Crystal, Symmetry, Case, Method, Remark, Result
NiAuSn8Sb10, "Cmmm, no. 65", -, HSE03, doubtful: it includes the strain energy of another functional's geometry, AuSn4Sb5–NiSn4Sb5 mixing energy (I4/mmm endmembers as reference) 2.509 meV/atom
SrCuNiP2, I-4m2, "(100) surface, 8.0 Å film", r²SCAN, -, workfunction 3.5 eV
Ti6FeIn2, "P-62m, no. 189", "Zr dopant on a Ti site (Zr_Ti) (13-fold site), 1/18 substitution", r²SCAN, -, substitution energy E_sub 0.0 eV
RhCoP, "P4/nmm, no. 129", -, r²SCAN, -, cell length a 3.514 angstrom; length of lattice vector c 5.709 angstrom; theoretical density 9.083 g/cm^3; mean NN distance 2.221 angstrom; shortest interatomic contact 2.213 angstrom
LaNiSiN, P4/nmm, "(100) surface, 5.7 Å film", HSE06, -, average DOS within approximately ±0.2 eV of the Fermi level 0.309 states/eV per atom
Mg2TaN3, -, "thin film exposing the (100) face, film thickness ca. 10 Å, Miller–Bravais indices {11-20} in the hexagonal parent, Zn substitution at the outermost Mg positions", r²SCAN, -, E_vac − E_VBM 6.0 eV
Sr2Ag4BiSb3, C222, "Si substituting for Sb (4-fold site), 1 in 9", r²SCAN, -, cell length a 6.566 angstrom; lattice parameter b 6.621 angstrom; length of lattice vector c 12.07 angstrom; average distance from the dopant site to its 4 nearest neighbors 2.600 angstrom; relative variation of the volume per atom -1.869 %
tetragonal scheelite BiVO4, -, "Zn dopant on a Bi site (Zn_Bi), 1/4 substitution", PBEsol, -, substitution energy E_sub 2.5 eV